O_i in a-InGaZnO4 (quench rate 3 K/ps), at a site where it rests at charge 0 as a peroxide ion, with O bonded to Ga at 1.98 Å, In at 2.39 Å, In at 2.48 Å, and O bonded to Zn at 2.09 Å, Zn at 2.12 Å, Ga at 2.13 Å by HSE06 (remark: a learned potential made the glass; not checked against measurements, and a related check on crystals missed; a single hole may be bound too weakly; one site in one model; includes a lasting rearrangement of the glass) => effective correlation energy U -0.94 eV